Calculated properties

- TiCs3F6 [I4/mmm, tetragonal]: PBEsol+SOC net magnetic moment 0.10 μB per atom
- MnNa2TeO6 [R3, rhombohedral], spins alternating (0001) planes: TM net magnetic moment 0.00 μB per atom
- OsP6O12 [R-3, rhombohedral]: r²SCAN+D3(BJ) net magnetic moment 0.11 μB per atom
- Ti2FeSi2 [P4/mbm, tetragonal], +1% biaxial strain in the (100) plane: DFT-r2SCAN net magnetic moment 0.38 μB per atom
- Al4PtGd2Si2 [I4/mmm, tetragonal]: MS-B86bl net magnetic moment 1.59 μB per atom
- Sm2CrMoO8 [I-4m2], +3% uniaxial strain along [001]: DFT-r2SCAN net magnetic moment 1.00 μB per atom
- C6H16CoN10O8 [P-1, triclinic]: r²SCAN0 net magnetic moment 0.07 μB per atom
- europium oxyiodide (EuOI) [P4/nmm, tetragonal]: HSE06+D3(BJ) net magnetic moment 2.00 μB per atom